DFT results

| formula | system | theory | d_min(V–P), q = +1 [Å] | V off-site displacement, q = +1 [Å] |
|---|---|---|---|---|
| c-BP | vanadium incorporated on the B sublattice | r²SCAN | 2.17 | 0.45 |